Simulation summary

Sn3TeSSe4, sheet; PET-OMat-S (machine-learned potential); mixing energy relative to isostructural Sn₃S₂Se₄ and Sn₃Te₂Se₄ sheets: 12.26 meV per atom